DFT results

According to SCAN, neutral Cu_Mg in cubic MgCuP in F-43m (24-atom supercell) (remark: doubtful) has a cell spin magnetic moment of 0.407 μB and a highest spin moment of any atom of 0.030 μB. According to HSE06 hybrid DFT, neutral V_S (5-fold site) in monoclinic Sn2Ge3S2Se3 in Cm (relative to the pure elements, supercell of 50 atoms) (remark: doubtful: it includes the strain energy of another functional's geometry) has a defect formation enthalpy ΔH_f of 1.69 eV. According to HSE06 hybrid DFT, the (100) surface of SrAg2SbAs in P4/nmm (4.6 Å film) has a workfunction of 4.38 eV. According to DFT (PBEsol), MgHgZnCdS4 in Cm has a hole eff. mass (directional harmonic avg.) of 0.294 m₀, a VRH shear modulus G of 20.20 GPa, a VRH-averaged elastic modulus E of 54.79 GPa, an ω_max(Γ) of the simulation cell of 359.0 cm^-1, an energy of mixing ΔE_mix (reference states: Hg2ZnCdS4 and Mg2ZnCdS4, both in space group Cm) of -3.339 meV/atom and a Poisson's ratio (Voigt–Reuss–Hill average) of 0.356. At the HISS level, the (11-20) facet of trigonal HfZrC in P3m1 (4.9 Å slab) (remark: doubtful: it includes the strain energy of another functional's geometry) shows a surface energy γ of 2.64 J/m2. According to SG4, neutral Hg_Se (next to 3 Hg and 1 Zn) in tetragonal CdHg6ZnSe8 in P-42m (relative to the pure elements, supercell of 32 atoms) (remark: doubtful: it includes the strain energy of another functional's geometry) has a defect formation enthalpy ΔH_f of 1.77 eV. According to AM05, the (11-20) surface of Ru2Ni2Cu3 in R3m (6.4 Å film) has a DOS near E_F (about ±0.2 eV) of 1.193 states/eV per atom. According to r2SCAN meta-GGA, the (10-10) facet of hexagonal ZrOsAs in P-62m (5.7 Å slab) has a surface energy γ of 2.08 J/m2. According to r2SCAN+SOC, the (010) facet of monoclinic Au2Ag7Ga2 in C2/m (12.0 Å slab) (remark: doubtful: it includes the strain energy of another functional's geometry) has a surface energy γ of 1.14 J/m2. According to DFT (PBEsol), rhombohedral K2NaYCl6 in R-3 has a VRH shear modulus G of 5.34 GPa, a VRH-averaged elastic modulus E of 14.61 GPa, an elastic stiffness constant C11 of 31.90 GPa, an elastic stiffness constant C12 of 17.78 GPa, an elastic stiffness constant C13 of 12.59 GPa and an elastic stiffness constant C33 of 21.90 GPa. According to r2SCAN meta-GGA, trigonal In3N2P in P3m1 has a DOS near E_F (about ±0.4 eV) of 0.065 states/eV per atom. At the r2SCAN+rVV10 level, Fe_Rh (14-fold site) in rhombohedral Sc3RhPt3 in R-3 (1 out of 4) shows a DOS near E_F (about ±0.4 eV) of 0.543 states/eV per atom, a near-E_F spin polarization of -4.49 %, a cell spin magnetic moment of 3.639 μB and a highest spin moment of any atom of 3.423 μB. According to DFT-LDA, the (11-20) surface of ZnGeN2 in R3m (8.0 Å film) (remark: doubtful: it includes the strain energy of another functional's geometry) has a surface energy γ of 1.48 J/m2. At the r2SCAN meta-GGA level, triclinic MoCo3Si3Ge in P1 shows a crystal density of 7.349 g/cm^3, a nearest-neighbor distance averaged over all atoms of 2.320 Å, a lattice parameter a of 4.570 Å, a lattice parameter b of 4.607 Å, a lattice constant c of 4.612 Å and a mean interatomic distance between silicon and its 13 nearest neighbouring atoms of 2.641 Å. At the MACE-MPA-0+D3(BJ) (machine-learned potential) level, monoclinic CdMg3Zn2O6 in Cm shows an average volume per atom of 12.6 Å3/atom. At the PET-OMAD-S (machine-learned potential) level, a neutral H interstitial in SnSTe in C2 (24-atom cell, from the pure elements) shows a defect formation enthalpy ΔH_f of 0.17 eV. At the r2SCAN meta-GGA level, neutral V_Ra in trigonal Ra2MnF6 in P-3m1 (27-atom supercell) (remark: doubtful: the cell's symmetry or starting geometry may have kept it from a lower structure) shows a highest spin moment of any atom of 4.032 μB. According to r2SCAN+rVV10, tetragonal Ta2Ni3 in P4/nmm has a DOS near E_F (about ±0.2 eV) of 0.433 states/eV per atom. According to r2SCAN+D3(BJ), a 2D sheet of monoclinic In2Ga2S3Se in Cm (N = 2 layers) has a nearest-neighbor distance averaged over all atoms of 2.387 Å, a vertical distance between the top and bottom atoms of 13.12 Å and an average interlayer spacing of 8.089 Å. According to HISS, the (110) facet of tetragonal Mg3HfNi4 in P4/mmm (10.9 Å slab) has a workfunction of 4.03 eV. At the PET-MAD-S 1.6 (machine-learned potential) level, La6Ag2Zn in P-3m1 (remark: without LO-TO splitting) shows a highest Γ-point phonon frequency of 123 cm^-1. According to WC, Ti4CoRh in P4/mmm has a DOS near E_F (about ±0.4 eV) of 0.871 states/eV per atom. According to r2SCAN meta-GGA, Pd5Ag2 in C2/c has an average volume per atom of 15.6 Å3/atom. At the PET-OMat-S (machine-learned potential) level, neutral Al_Ag in rhombohedral Co2AgAl2 in R3m (relative to the pure elements, supercell of 35 atoms) shows a defect formation enthalpy ΔH_f of -1.01 eV. At the r2SCAN meta-GGA level, a neutral O interstitial in Pb6Cd2SeTe7 in Pm (32-atom cell, from the pure elements) shows a defect formation enthalpy ΔH_f of -0.64 eV. At the MACE-MPA-0 (machine-learned potential) level, neutral V_Au in tetragonal TiAuIn2 in P4/mmm (relative to the pure elements, supercell of 32 atoms) shows a defect formation enthalpy ΔH_f of 1.00 eV. According to r2SCAN+SOC, neutral V_Mo (site 1 of 2) in orthorhombic Mo2Ir5Pt in Amm2 (32-atom supercell) has a DOS near E_F (about ±0.4 eV) of 0.644 states/eV per atom. According to r2SCAN+D3(BJ), Hg_Ga in trigonal In3GaSe4 in P3m1 (1 out of 4) (remark: doubtful: the moment doesn't fit the electron count, so bands are partly filled on this k-mesh) has a cell spin magnetic moment of 0.557 μB and a highest spin moment of any atom of 0.035 μB. At the r2SCAN meta-GGA level, Co substituting for Ni in Ta3Ni in Pm-3n (1 in 8) shows a substitution energy E_sub of 0.09 eV. According to DFT-LDA, rhombohedral MgPdF6 in R-3 has a calculated widest gap in the density of states around E_F of 1.832 eV and a calculated energy gap between occupied and unoccupied states of 1.832 eV. According to HSE06 hybrid DFT, the (110) facet of tetragonal AuCu4 in I4/mmm (3.8 Å slab) (remark: doubtful) has a workfunction of 4.79 eV. According to HSE06 hybrid DFT, Ta6VMo5C2N6 in P4mm (middle pair) (remark: doubtful: it includes the strain energy of another functional's geometry) has a pairwise interaction energy ΔE_int (positive = repulsive) of -0.111 eV.